First-principles data

r²SCAN+rVV10 run on (101) surface of α-cristobalite SiO₂ with 4.9 Q³ silanols per nm², reaction Si-O-H* + SiH3(NiPr2) → Si-O-SiH3* + HNiPr2 (next cycle's ligand exchange; following O-H* + SiCl4 → O-SiCl3* + HCl and then O-SiCl3* + H2O → O-SiCl2(OH)* + HCl and then O-SiCl2(OH)* + H2O → O-SiCl(OH)2* + HCl and then O-SiCl(OH)2* + H2O → O-Si(OH)3* + HCl; the grafted Si is bonded to one O of the surface), slab area 1.63 nm² per cell (remark: this method missed its lab check on barriers; a higher saddle may lie on the way; a lower path may exist; the by-product is still bonded; the saddle covers only part of the step) finished: backward activation energy from the adsorbed product complex = 0.19 eV
r²SCAN run on cobalt (space group No. 225), substitutional Ti-Ti pair on Co sites, 108 atoms in the defect-free supercell finished: distance between the two titanium atoms in the most energetically favorable arrangement found = 3.44 Å
GGA-PBEsol run on Ir (space group Fm-3m), randomly placed Ga atoms on Ir sites, 2.9 per 100 lattice sites finished: typical nearest-neighbour Ga–Ga separation = 4.49 Å, typical interatomic distance from gallium to the closest iridium atom = 2.69 Å, typical nearest-neighbour Ir–Ir separation = 2.70 Å
G0W0@ωB97X-D3(BJ)//ωB97X-D3(BJ) run on gaseous SnMe3(NMe2), name: (dimethylamido)trimethyltin finished: ionization energy of occupied level 1, counted from the highest, degenerate levels grouped = 8.0 eV
HSE run on aluminum nitride, complex formed by Si at the Al position and a N vacancy (SiAl–VN), M_tot = 1 μ_B at q = -1, M_tot = 0 μ_B at q = -2, metastable state at q = -1 (remark: one charge is never the lowest (negative U); such values missed their lab check) finished: reorganisation energy λ for q = -1, starting at the q = -2 equilibrium geometry = 1.07 eV, mean number of phonons emitted (Huang–Rhys factor) on relaxing in charge state -1 from the charge -2 geometry = 22, ħΩ (charge -1, -1/-2 configuration coordinate) = 44 meV, reorganisation energy λ for q = -2, starting at the q = -1 equilibrium geometry = 0.92 eV, mean number of phonons emitted (Huang–Rhys factor) on relaxing in charge state -2 from the charge -1 geometry = 22, ħΩ (charge -2, -1/-2 configuration coordinate) = 36 meV
harmonic transition-state theory on RPBE//rev-vdW-DF2 run on CHNH₂* dissociating to CNH₂* + H* on Al/Cu-terminated η2-CuAl(001) (b < c < a) finished: log10 of the forward rate constant in s⁻¹ at 200 °C = 0.1, log10 of the forward rate constant in s⁻¹ at 300 °C = 2.6, log10 of the forward rate constant in s⁻¹ at 400 °C = 4.3, log10 of the site-normalized backward rate constant in s⁻¹ at unit coverages, 300 °C = 10.5
PBEsol ΔSCF on r²SCAN+rVV10 geometries run on clean amorphous HfO₂, surface O atom (bonded to H and 2 Hf; donating an H bond to O; 0.2 Å above the adsorbate-free surface's top heavy atom) beside reacted acetylacetone (enol) (split into C5H7O2 (on Hf) and H (on O)), adsorbate coverage of 0.84 per nm² (remark: its lab check passed, but had no case like this; one small patch, and a learned potential made the glass; other products may be lower) finished: EB(O 1s) (adsorbate-free surface E_vac = 0, calibrated to one experimental line) = 537.49 eV, ΔEB(O 1s) relative to the substrate line = 1.72 eV
r²SCAN+rVV10 run on single-layer Ga₂O₃ with an α-In₂Se₃-type structure, uniform P reversal with clamped lattice, initial state with the 4-coordinated metal below and the 6-coordinated metal above, s the all-atom path length (remark: not checked against measurements) finished: ΔV at s = 0.26 Å (vacuum above minus vacuum below) = -2.80 V, ΔV at s = 0.52 Å (vacuum above minus vacuum below) = -2.60 V, ΔV at s = 0.79 Å (vacuum above minus vacuum below) = -2.25 V, ΔV at s = 1.06 Å (vacuum above minus vacuum below) = -1.76 V, ΔV at s = 1.32 Å (vacuum above minus vacuum below) = -1.26 V, ΔV at s = 1.62 Å (vacuum above minus vacuum below) = -0.52 V